Compound	Symmetry	Method	Remark	Excess enthalpy over a mechanical mixture of Pm-3m BaRuO3 and Pm-3m CaRuO3 [meV per atom]
BaCaRu2O6	#225	PW91	doubtful: the cell and its end members may not have kept one structure	13.03